Computed values

Within r2SCAN+rVV10, Tl2PbNb2O7 (C2/m) is found to have a mean Bader charge (Tl) of 0.76 e, a mean Bader charge (Pb) of 1.46 e, a mean Bader charge (Nb) of 2.85 e and a mean Bader charge (O) of -1.24 e.

Within r²SCAN, Y2Ni2Al (Cmmm, no. 65) is found to have a mean Bader charge (Y) of 1.55 e, a mean Bader charge (Ni) of -1.26 e and a mean Bader charge (Al) of -0.57 e.

Rb2NaCrCl6 (Fm-3m, no. 225) was studied in r2SCAN+U+rVV10, where its mean Bader charge (Rb) equals 0.88 e, its mean Bader charge (Na) equals 0.88 e, its mean Bader charge (Cr) equals 1.68 e and its mean Bader charge (Cl) equals -0.72 e.

Within r²SCAN, CaZn(SO4)2 (P-3, no. 147) is found to have a mean Bader charge (Ca) of 1.71 e, a mean Bader charge (Zn) of 1.52 e, a mean Bader charge (S) of 4.10 e and a mean Bader charge (O) of -1.43 e.

Within r²SCAN, Sr2Pt4In3Ge (P-4m2, no. 115) is found to have a mean Bader charge (Sr) of 1.46 e, a mean Bader charge (Pt) of -1.20 e, a mean Bader charge (In) of 0.57 e and a mean Bader charge (Ge) of 0.16 e.

Within r2SCAN+U+rVV10, RbFe2AuI8 (C2/m, no. 12) is found to have a mean Bader charge (Rb) of 0.86 e, a mean Bader charge (Fe) of 1.09 e, a mean Bader charge (Au) of 0.14 e and a mean Bader charge (I) of -0.40 e.

Within r²SCAN, Y3In (Pm-3m, no. 221) is found to have a mean Bader charge (Y) of 0.77 e and a mean Bader charge (In) of -2.31 e.

LaRuZn (P21/c) was studied in r²SCAN, where its mean Bader charge (La) equals 1.27 e, its mean Bader charge (Ru) equals -1.07 e and its mean Bader charge (Zn) equals -0.20 e.

Y7C2Sb3 (Cmmm, no. 65) was studied in r²SCAN, where its mean Bader charge (Y) equals 1.52 e, its mean Bader charge (C) equals -2.34 e and its mean Bader charge (Sb) equals -1.97 e.

Within r²SCAN, Sc2Zn2Ge3 (C2/m, no. 12) is found to have a mean Bader charge (Sc) of 1.55 e, a mean Bader charge (Zn) of 0.09 e and a mean Bader charge (Ge) of -1.10 e.

SrAg9Zn3 (C2/m) was studied in r²SCAN, where its mean Bader charge (Sr) equals 1.42 e, its mean Bader charge (Ag) equals -0.22 e and its mean Bader charge (Zn) equals 0.18 e.

SrAgSi3 (I4mm, no. 107) was studied in r²SCAN, where its mean Bader charge (Sr) equals 1.41 e, its mean Bader charge (Ag) equals -0.64 e and its mean Bader charge (Si) equals -0.26 e.

V4Mo3Sn (P4/mmm, no. 123) was studied in r²SCAN, where its mean Bader charge (V) equals 0.66 e, its mean Bader charge (Mo) equals -0.62 e and its mean Bader charge (Sn) equals -0.79 e.

Sr4NiCoFe2O12 (Cm, no. 8) was studied in r2SCAN+U, where its mean Bader charge (Sr) equals 1.63 e, its mean Bader charge (Ni) equals 1.49 e, its mean Bader charge (Co) equals 1.75 e, its mean Bader charge (Fe) equals 1.96 e and its mean Bader charge (O) equals -1.14 e.

AcBiOSe2 (P4/nmm) was studied in r2SCAN+rVV10, where its mean Bader charge (Bi) equals 1.13 e, its mean Bader charge (Ac) equals 2.18 e, its mean Bader charge (O) equals -1.43 e and its mean Bader charge (Se) equals -0.94 e.

stannite Cu2HgSiTe4 (I-42m, no. 121) was studied in r2SCAN+rVV10, where its mean Bader charge (Cu) equals 0.21 e, its mean Bader charge (Hg) equals 0.15 e, its mean Bader charge (Si) equals 0.79 e and its mean Bader charge (Te) equals -0.34 e.

CaZnAl (Pnma, no. 62) was studied in r²SCAN, where its mean Bader charge (Ca) equals 1.33 e, its mean Bader charge (Zn) equals -1.31 e and its mean Bader charge (Al) equals -0.03 e.

Sc5Au4Sn (P4/mmm, no. 123) was studied in r²SCAN, where its mean Bader charge (Sc) equals 1.59 e, its mean Bader charge (Au) equals -1.67 e and its mean Bader charge (Sn) equals -1.29 e.

Y2PdGa10 (I4/mmm, no. 139) was studied in r²SCAN, where its mean Bader charge (Y) equals 1.67 e, its mean Bader charge (Pd) equals -0.96 e and its mean Bader charge (Ga) equals -0.24 e.

U2AuSb4 (P-4m2, no. 115) was studied in r2SCAN+rVV10, where its mean Bader charge (U) equals 1.52 e, its mean Bader charge (Au) equals -0.96 e and its mean Bader charge (Sb) equals -0.52 e.

Within r²SCAN, Ba2ZnF6 (I4/mmm, no. 139) is found to have a mean Bader charge (Ba) of 1.73 e, a mean Bader charge (Zn) of 1.49 e and a mean Bader charge (F) of -0.82 e.

Within r²SCAN, Tl3Sc(AsO4)2 (P-3m1, no. 164) is found to have a mean Bader charge (Tl) of 0.80 e, a mean Bader charge (Sc) of 2.21 e, a mean Bader charge (As) of 2.82 e and a mean Bader charge (O) of -1.28 e.

Within r²SCAN, TiNb2In (P4/mmm, no. 123) is found to have a mean Bader charge (Ti) of 1.03 e, a mean Bader charge (Nb) of -0.01 e and a mean Bader charge (In) of -1.00 e.

Ti6AuBi (Pm-3) was studied in r²SCAN, where its mean Bader charge (Ti) equals 0.69 e, its mean Bader charge (Au) equals -2.52 e and its mean Bader charge (Bi) equals -1.63 e.